Formula, Symmetry, Case, Functional, Remark, log₁₀ c_v for 50% H trapping at 100 °C (c_v in vacancies per host atom), log₁₀ c_v for 50% H trapping at 400 °C (c_v in vacancies per host atom), log₁₀ c_v for 50% H trapping at 800 °C (c_v in vacancies per host atom)
cubic Ni, "Fm-3m, cubic", "one hydrogen atom captured by a single vacancy, FM", RPBE, not checked against measurements, -4.2, -2.7, -2.0
cubic TiC, "Fm-3m, cubic", "bound H–vacancy pair, with the vacancy on the Ti site,", PBEsol on rescaled r2SCAN geometries, "not checked against measurements; the lone vacancy reconstructs, with host C displaced off the lattice sites", -24.5, -13.6, -8.6
trigonal W2C, "P-31m, trigonal", "bound H–vacancy pair, with the vacancy on the W site,", DFT (r2SCAN), not checked against measurements, -9.0, -4.9, -3.0
Ni3Si, Pm-3m, H trapped at a vacancy of Si, PBEsol on rescaled r2SCAN geometries, not checked against measurements, -5.8, -3.9, -3.0
orthorhombic IrSi, "Pnma, orthorhombic", "bound H–vacancy pair, with the vacancy on the Si site,", r2SCAN+rVV10 on rescaled r2SCAN geometries, not checked against measurements, -15.7, -8.6, -5.2
trigonal Nb2N, "P-31m, trigonal", "bound H–vacancy pair, with the vacancy on the Nb site,", r2SCAN+rVV10 on rescaled r2SCAN geometries, not checked against measurements, -5.8, -3.4, -2.2
TiSi2, Cmcm, "H trapped at a vacancy of Si, the lowest of the inequivalent Si sites", RPBE on rescaled r2SCAN geometries, not checked against measurements, -14.1, -8.0, -5.1
hexagonal Pd2Si, "P-62m, hexagonal", "bound H–vacancy pair, with the vacancy on the Pd site,, energetically preferred site on the Pd sublattice", DFT (r2SCAN), not checked against measurements, -4.6, -2.3, -1.2
cubic TiRu, "Pm-3m, cubic", "bound H–vacancy pair, with the vacancy on the Ru site,", PBEsol on rescaled r2SCAN geometries, not checked against measurements, -12.8, -7.1, -4.5
hexagonal Zr, "P6_3/mmc, hexagonal", one hydrogen atom captured by a single vacancy, DFT (r2SCAN), not checked against measurements, -4.5, -2.7, -1.8
ZrSi2, Cmcm, H trapped at a vacancy of Zr, RPBE on rescaled r2SCAN geometries, "not checked against measurements; it has a very soft mode at the vacancy, so its vibrations are rough", -7.2, -4.2, -2.8
tetragonal Ti2CN, "I4_1/amd, tetragonal", "bound H–vacancy pair, with the vacancy on the Ti site,", r2SCAN+rVV10 on rescaled r2SCAN geometries, not checked against measurements, -27.0, -15.1, -9.6
hexagonal AlTi2C, "P6_3/mmc, hexagonal", "bound H–vacancy pair, with the vacancy on the Al site,", RPBE on rescaled r2SCAN geometries, not checked against measurements, -9.9, -5.6, -3.6
orthorhombic MoN, "Pnma, orthorhombic", "bound H–vacancy pair, with the vacancy on the N site,", r2SCAN+rVV10 on rescaled r2SCAN geometries, not checked against measurements, -31.9, -17.9, -11.5
cubic RuSi, "Pm-3m, cubic", "bound H–vacancy pair, with the vacancy on the Ru site,", r2SCAN+rVV10 on rescaled r2SCAN geometries, not checked against measurements, -14.3, -8.0, -5.1
ZrB2, P6/mmm, H trapped at a vacancy of B, RPBE on rescaled r2SCAN geometries, not checked against measurements, -26.0, -14.8, -9.6
hexagonal TiB2, "P6/mmm, hexagonal", "bound H–vacancy pair, with the vacancy on the B site,", r2SCAN+rVV10 on rescaled r2SCAN geometries, not checked against measurements, -24.9, -14.2, -9.3
cubic HfC, "Fm-3m, cubic", "bound H–vacancy pair, with the vacancy on the Hf site,", DFT (r2SCAN), "not checked against measurements; the lone vacancy reconstructs, with host C displaced off the lattice sites", -29.4, -16.2, -10.2
hexagonal MoC, "P-6m2, hexagonal", "bound H–vacancy pair, with the vacancy on the Mo site,", PBEsol on rescaled r2SCAN geometries, not checked against measurements, -14.3, -8.4, -5.7
cubic ZrC, "Fm-3m, cubic", "bound H–vacancy pair, with the vacancy on the Zr site,", r2SCAN+rVV10 on rescaled r2SCAN geometries, "not checked against measurements; the lone vacancy reconstructs, with host C displaced off the lattice sites", -25.7, -14.3, -9.1
tetragonal Al3Ti, "I4/mmm, tetragonal", "bound H–vacancy pair, with the vacancy on the Al site,, energetically preferred site on the Al sublattice", r2SCAN+rVV10 on rescaled r2SCAN geometries, not checked against measurements, -8.8, -5.5, -3.9
tetragonal Al2Cu, "I4/mcm, tetragonal", "bound H–vacancy pair, with the vacancy on the Al site,", DFT (r2SCAN), not checked against measurements, -4.1, -2.3, -1.5
tetragonal AlTiN2, "I4_1/amd, tetragonal", "bound H–vacancy pair, with the vacancy on the Al site,", PBEsol on rescaled r2SCAN geometries, "not checked against measurements; the lone vacancy reconstructs, with one Ti atom moved from its own site to a site of Al", -30.0, -16.6, -10.4
W, Im-3m, H trapped at a vacancy, PBEsol on rescaled r2SCAN geometries, "not checked against measurements; it has a very soft mode at the vacancy, so its vibrations are rough", -19.1, -11.0, -7.4